Q: What does HSE06 hybrid DFT give for an added N atom (bonded to 1 C at 1.62 Å and 3 Si at 1.90 to 1.96 Å; 0.1 Å into the 4H-SiC from the interface at the Si face (0001) of 4H-SiC) at a C dangling bond (backed by three Si, a C adatom over a second-layer C) with N in place of the C (charge +2; 0.1 Å into the 4H-SiC from the interface at the Si face (0001) of 4H-SiC) in a stack of SiO2 on the (0001) and (000-1) surfaces of 4H-SiC (remark: one small model of the interface)?
A: The intrinsic-atomic-orbital (IAO) charge of N (ground state) is -0.62 e.